{"formula": "cubic AlIrZrCa", "sg": "F-43m", "xc": "MACE-MPA-0 (machine-learned potential)", "minimum optical phonon frequency ω_min at the Γ point (imaginary modes negative) [cm-1]": 120.2}
{"formula": "Cu3Au-type Ir3Sc", "xc": "hybrid DFT (HSE06)", "elastic constant C44 [GPa]": 197.5, "Poisson's ratio (Voigt–Reuss–Hill average)": 0.270, "polycrystalline longitudinal sound velocity [km s⁻¹]": 5.193, "shear sound speed (polycrystalline) [km s⁻¹]": 2.913, "Debye temperature Θ_D from the average sound velocity [K]": 392.3}
{"formula": "hcp argon", "xc": "HSE06+D3", "average volume per atom [A^3/atom]": 42.5}
{"formula": "C2Cl4N3P", "sg": "Cmcm", "case": "at 1 GPa", "xc": "DFT (LDA)", "computed E_g^dir [eV]": 3.341}
{"formula": "monoclinic C4H8N2O3", "sg": "P2_1", "case": "at 1 GPa", "xc": "HSE06+D3", "electron band mass [m₀]": 2.73}
{"formula": "cubic Cu3La3Sb4", "sg": "I-43d", "case": "at 4 GPa", "xc": "DFT-PBEsol", "computed E_g^dir [eV]": 0.327}
{"formula": "1T-vanadium ditelluride", "sg": "P-3m1", "case": "+1% uniaxial strain along [0001]", "xc": "rev-vdW-DF2+SOC", "density of states within about 0.2 eV of the Fermi energy [states/eV per atom]": 0.735, "highest spin magnetic moment among all atomic sites [Bohr magnetons]": 0.796, "maximum on-site orbital magnetic moment (absolute value) [Bohr magnetons]": 0.011}
{"formula": "CdGeO3", "sg": "R-3c", "case": "at 10 GPa", "xc": "DFT (LDA)", "electron band mass [m₀]": 0.21}
{"formula": "tetragonal IrTi8", "sg": "I4/mmm", "case": "at 4 GPa", "xc": "DFT-PBEsol", "density of states within about 0.2 eV of the Fermi energy [states/eV per atom]": 1.646}
{"formula": "hexagonal Zr4C2SbS", "sg": "P-6m2", "xc": "SevenNet-l3i5 (machine-learned potential)", "G_H [GPa]": 59.46, "Young's modulus E in the Hill approximation [GPa]": 157.2, "elastic constant C11 [GPa]": 222.1, "elastic constant C12 [GPa]": 98.68, "elastic constant C13 [GPa]": 113.8, "elastic constant C33 [GPa]": 227.0}
{"formula": "Ni2Pd2In5Bi", "sg": "P3m1", "xc": "SevenNet-l3i5 (machine-learned potential)", "minimum optical phonon frequency ω_min at the Γ point (imaginary modes negative) [cm-1]": 33.43}
{"formula": "monoclinic TaLaSr2O6", "sg": "C2/m", "xc": "hybrid DFT (HSE06)", "electron band mass [m₀]": 0.71}